When Br2Cl3F3 in Cm, No. 8 is calculated with PBE+D3(BJ), the d_min(Br–first shell) is 1.918 Å and the longest Br bond length in the first coordination shell is 2.207 Å.